Computed values

We ran r2SCAN on HSE06 geometries on Sn on La's site in hexagonal La2O3 (P-3m1) (charge 0, spin 1/2, about C3v symmetry, nucleus: La with 7 O at 2.40 to 2.74 Å, 5.63 Å from the atom with the most spin, mean of 3 alike) (remark: this charge is never the stable one; the isotropic part lacks core polarization) and found that its isotropic hyperfine constant a_iso of ¹³⁹La is 16.9 MHz and its lanthanum-139 axial hyperfine parameter b (with A∥ = a + 2b) is 1.75 MHz.